Computed values

BiSbSeTe2, neutral Te vacancy (site 4 of 4) in a sheet, 20-atom cell / PBEsol (remark: doubtful) / ionisation energy: 4.73 eV
Al2NP (#156), (11-20) surface plane, 3.5 Å film / HSE06 / calculated minimum direct band gap: 3.738 eV
bridgmanite (MgSiO3) (Pnma), neutral O vacancy (3-fold site), 40-atom cell, from the pure elements / MACE-MPA-0 (machine-learned potential) / energy of formation: 6.63 eV
ordered Hf0.5Zr0.5O2 (#88) / r²SCAN / atomic volume: 11.1 Å3/atom